First-principles data

According to r2SCAN+rVV10, the etch step COF2(g) → COF (on 1 S) + F (on 1 Zn) (COF2 breaking its C-F bond) on bare zinc-blende ZnS(110) (1.22 nm² cell) has a Bader charge of the reacting Zn atom at the transition state of 1.07 e, a Bader charge of the reacting S atom at the transition state of -0.57 e, a Bader charge of the reacting C atom at the transition state of 1.80 e and a Bader charge of the reacting F atom at the transition state of -0.65 e.
According to r2SCAN+rVV10, the ligand transfer F* + SiCl(CH3)3 → Cl* + SiF(CH3)3, which hands Cl to a top Zn atom (originally bonded to 5 F) on ZnF2(110) slab (1.65 nm² cell) has a Bader charge of the reacting Zn atom at the transition state of 1.47 e, a Bader charge of the reacting F atom at the transition state of -0.81 e, a Bader charge of the reacting Si atom at the transition state of 2.89 e and a Bader charge of the reacting Cl atom at the transition state of -0.66 e.
According to r2SCAN+rVV10, the ligand transfer F* + SiF2Cl2 → Cl* + SiF3Cl, which hands Cl to a top Zn atom (originally bonded to 4 F and 1 O) on F-terminated wurtzite ZnO(10-10) with 11.9 F/nm² (1.34 nm² cell) (remark: the surface is metastable, as it has a lower form) has a Bader charge of the reacting Zn atom at the transition state of 1.41 e, a Bader charge of the reacting F atom at the transition state of -0.87 e, a Bader charge of the reacting Si atom at the transition state of 3.26 e and a Bader charge of the reacting Cl atom at the transition state of -0.65 e.